Sn$_5$STe$_4$ (I4/mmm, tetragonal), +1% biaxial strain in the (001) plane / PET-OMAD-S (machine-learned potential) / volume 30.1 Å³ per atom